Simulation summary

Formula	Method	Remark	Result
amorphous Mg0.7Ga0.3O1.15 gate dielectric on 3C-SiC	r²SCAN with hybrid band edges	a learned potential made the glass; this method failed its lab check	conduction band offset (insulator relative to the semiconductor) 2.11 eV; valence band offset (hole barrier) 1.013 eV
Ba3Ta on an amorphous SiO2 substrate	r2SCAN	a learned potential made the glass	gate electrode EWF 2.774 eV; electrode work function (WF) after interface cleavage 2.259 eV
ML ZrSe3 supported on Sb (01-12)	r²SCAN+rVV10 with HSE06 band edges	the sheet didn't stay whole; this method failed a lab check: a barrier's change between two contacts, against spectra	electron barrier height 0.662 eV; hole barrier height 0.562 eV
IrO2 on β-Ga2O3(-201)	r2SCAN	-	interfacial energy 1.25 J/m2